Computed values

Ta6V7 (R-3m), interstitial C | r2SCAN meta-GGA | E_b of one added C atom: 0.55 eV | partial atomic volume of a single added C atom: 7.2 Å3 | net cell magnetic moment change ΔM for one added C atom: 0.00 μB
Ti2HfP (P42/n, tetragonal) | r2SCAN meta-GGA | enthalpy of formation: -0.87 eV per atom
scheelite-type W2DyNaO8 (I-4, tetragonal) | HSE06 hybrid DFT (remark: 4f levels left out) | theoretical energy gap: 5.48 eV
NbZrO4F (P2221, orthorhombic) | derived from HSE06, and from the study of self-trapping (r²SCAN, with the carrier's self-interaction removed), with any spin-orbit correction | theoretical band gap (including any spin-orbit correction) minus the self-trapped electron level depth: 3.12 eV
pyrochlore Ni2Hg2OF6 | r²SCAN+rVV10 | ρ: 7.88 g/cm3 | formation energy ΔE_cp relative to the most competing phases: -45 meV atom⁻¹ | cohesive energy: 3.60 eV per atom
AlCdSbTe (Pmn21, orthorhombic) | r²SCAN+rVV10 | enthalpy of formation: -0.37 eV per atom
Ti4N (20-1) (C2/m, monoclinic) | the study of adsorption in HSE06 (starting from r²SCAN's structures) | ΔE_H* (HSE06): -1.43 eV
RbCoNiAl9 (P-6m2) | r2SCAN meta-GGA | theoretical energy gap: 0.00 eV
SnHgTl2Se4 (I-42m, tetragonal) | HSE06 hybrid DFT | HSE06 hole complexity factor: 1.3 | HSE06 hole effective mass along the lightest direction: 0.45 m_e | HSE06-calculated hole mass m_h along the highest-mass direction: 1.77 m_e | HSE06 minimum direct VB1–VB2 splitting near the VBM: 0.73 eV | assured N_v*K* for holes (HSE06): 1.3 | assured HSE06 hole DOS effective mass: 0.70 m_e
NiW (P21/m, monoclinic) | r2SCAN meta-GGA | modulus of rigidity (G): 85 GPa | Young's modulus E: 231 GPa
Ba7Sr8MgO32 (P1, triclinic) | r²SCAN0 | mean atomic volume: 15.3 Å³/atom
OsTcTi2 (Fm-3m, cubic) | r²SCAN+rVV10 | bulk modulus: 245 GPa
Tb32CuPo31 (Pm-3m) | r²SCAN+rVV10 | enthalpy of formation: -1.16 eV per atom
SnGaV4C2 (Pmmn, orthorhombic) | r2SCAN meta-GGA | mean atomic volume: 12.5 Å³/atom
ZrDySb (I4/mmm, tetragonal) | r2SCAN meta-GGA | crystal elongation from the Wulff construction: 1 | ECS flatness: 1.273 | area fraction of the dominant facet family in the Wulff shape: 51 % | mean surface energy of the equilibrium morphology: 1.11 J/m2 | formation energy E_f of 5 nm NPs: -0.704 eV per atom | Wadell sphericity of the Wulff polyhedron: 0.91
Ir5Sc2B3 (110) (P4/mbm, tetragonal) | r2SCAN meta-GGA | surface energy σ: 1.71 J/m2